{"compound": "Ti3IrTe8", "space_group": "R-3m, #166", "method": "r²SCAN+rVV10", "NN Ir–Te separation [Å]": 2.70, "NN Ti–Te separation [Å]": 2.76}
{"compound": "RbGdMnTe3", "space_group": "Cmcm", "method": "r²SCAN+rVV10", "valence-band separation E_v1 − E_v2 within the VBM spin channel [eV]": 0.00}
{"compound": "NiRh2Sn6", "space_group": "P21/c, #14", "method": "r2SCAN meta-GGA", "3d orbital population per Ni atom (occupied states)": 8.9, "DOS-weighted average of E − E_F over occupied Ni 3d states [eV]": -2.12, "4d orbital population per Rh atom (occupied states)": 8.5, "DOS-weighted average of E − E_F over occupied Rh 4d states [eV]": -2.58, "5s orbital population per Sn atom (occupied states)": 1.5, "DOS-weighted average of E − E_F over occupied Sn 5s states [eV]": -7.31}
{"compound": "K2PdSb2", "space_group": "Cmcm, #63", "method": "r²SCAN+rVV10", "⟨q_Bader⟩(K) [e]": 0.77, "⟨q_Bader⟩(Pd) [e]": -0.52, "⟨q_Bader⟩(Sb) [e]": -0.51}
{"compound": "K3Tl3ZnF8", "space_group": "R-3m", "method": "r2SCAN meta-GGA", "V_zz(Zn) [×10²¹ V/m²]": 0.151, "asymmetry parameter of the electric field gradient at Zn": 0.00, "magnitude of e²qQ/h at the Zn site [MHz]": 0.447, "max. NQR freq. (Zn) [MHz]": 0.134}
{"compound": "BaEuCu2S2F2", "space_group": "P4mm, #99", "method": "r²SCAN+U", "⟨μ_spin(Eu)⟩ including induced moments [μB]": 6.99}
{"compound": "ZrNb2Al", "space_group": "P4/mmm, #123", "method": "r2SCAN meta-GGA", "first-neighbor distance r(Nb–Nb) [Å]": 2.84, "NN Zr–Al separation [Å]": 2.84}
{"compound": "LiNi2P3O10", "space_group": "P21/m, #11", "method": "r²SCAN+U shifted to the HSE06 gap", "static refractive index n(0)": 1.68, "ion-clamped dielectric constant": 2.82, "refractive index at a wavelength of 589 nm": 1.69, "optical birefringence (λ → ∞)": 0.015, "589 nm birefringence": 0.016, "Abbe number V_d": 68}